[DFT (r2SCAN)] Pd2RuLa8 [No. 12]: computed band gap = 0.00 eV
[hybrid DFT (HSE06)] NpAuO5 [No. 12]: computed band gap = 1.65 eV
[hybrid DFT (HSE06)] InYCaCl6 [No. 163]: computed band gap = 4.42 eV
[DFT (r2SCAN)] ordered AgTe0.5S1.5 [No. 9]: computed band gap = 1.58 eV
[DFT (r2SCAN)] AgBa4 [No. 221]: computed band gap = 0.00 eV
[hybrid DFT (HSE06)] EuFe4Cm3O12 [No. 6]: computed band gap = 2.36 eV
[hybrid DFT (HSE06)] TlCrGeCl6 [P312]: computed band gap = 2.56 eV
[hybrid DFT (HSE06)] EuRb4Br6 [No. 167]: computed band gap = 3.07 eV
[hybrid DFT (HSE06)] ordered CsYbSb0.5P0.5 [No. 99]: computed band gap = 1.59 eV
[DFT (r2SCAN)] Cu2BaF8 [No. 5]: computed band gap = 1.67 eV
[hybrid DFT (HSE06)] WN [No. 62]: computed band gap = 0.00 eV
[hybrid DFT (HSE06)] Fe4Zr2HfAs4 [No. 6]: computed band gap = 0.00 eV
[hybrid DFT (HSE06)] Y2TmNa3S6 [No. 12] (remark: 4f levels left out): computed band gap = 3.27 eV
[DFT (r2SCAN)] RbLaS2O8 [No. 13]: computed band gap = 5.44 eV
[hybrid DFT (HSE06)] Mn3ZnCaSi5O15 [No. 2]: computed band gap = 4.33 eV
[hybrid DFT (HSE06)] NiHf3Si3 [No. 12]: computed band gap = 0.00 eV
[DFT (r2SCAN)] Cu3MgLa3 [No. 63]: computed band gap = 0.00 eV
[r²SCAN+rVV10] Rb3La2NdS6 [C2/m] (remark: 4f levels left out): computed band gap = 2.80 eV
[hybrid DFT (HSE06)] YPSe3S [No. 2]: computed band gap = 2.17 eV
[hybrid DFT (HSE06)] WFeTe2 [No. 156]: computed band gap = 0.26 eV
[hybrid DFT (HSE06)] GaHg2AgSe4 [No. 121]: computed band gap = 0.60 eV
[hybrid DFT (HSE06)] RbNiNpS3 [P21/m]: computed band gap = 0.00 eV
[hybrid DFT (HSE06)] PdKH2Cl8 [No. 2]: computed band gap = 1.60 eV
[hybrid DFT (HSE06)] C30H28O4S4 [No. 2]: computed band gap = 3.91 eV